At the HSE06@PBE level, orthorhombic TlGeI3 (Cmcm) shows a calculated Eg of 2.27 eV.

At the PBEsol level, tetragonal BaIn2 (P4/nmm) shows a lowest ω_opt(Γ) (< 0 if imaginary) of 54.42 cm⁻¹.

According to PW91, a sheet of NiO2 (+3% biaxial strain in its plane) has an E(ε) − E(0) of 20.75 meV per atom and a mean normal membrane stress (tension positive) of 4.742 N/m.

At the r2SCAN level, monoclinic In5Al2GaSe8 (C2) shows a V/N of 26.9 Å³ per atom.

According to LDA, B2 TiPt has a density of states N(E) averaged over approximately EF ± 0.2 eV of 1.432 states/eV per atom and an average vF of 3.913 10⁵ m/s.

According to WC, Ta2WCN2 (Amm2) (+3% uniaxial strain along [010]) has a density of states N(E) averaged over approximately EF ± 0.2 eV of 0.158 states/eV per atom.

At the r2SCAN+D3(BJ) level, trigonal Nb3ReS4Se4 (P3m1) shows a lattice parameter a of 3.374 Å, a lattice constant c of 24.69 Å, a mass density of 6.200 g/cc, an average distance from each atom to its closest neighbor of 2.489 Å, a shortest Se–neighbor distance in the first coordination shell of 2.519 Å and a maximum first-shell Se–neighbour separation r_max of 2.598 Å.

In experiments on unstrained TiO2 (anatase, I41/amd), the electron mass is 1 m_e (smallest effective mass, slightly oxygen-deficient). At the PBEsol level, tetragonal titanium dioxide (TiO2) (P4_2/mnm) (fixed SnO2 cell) (remark: doubtful) shows a CBM effective mass of 1.08 m₀.